{"compound": "wurtzite gallium(III) nitride", "system": "H_i, charge 0, spin 1/2, about C3v symmetry, nucleus: Ga with 4 N at 1.94 to 1.95 Å, 4.06 Å from the atom with the most spin, mean of 3 alike", "method": "HSE06", "remark": "this charge is never the stable one; the isotropic part lacks core polarization", "isotropic ⁶⁹Ga hyperfine coupling a [MHz]": 78.9, "axial ⁶⁹Ga hyperfine coupling b (A∥ = a + 2b) [MHz]": 6.79}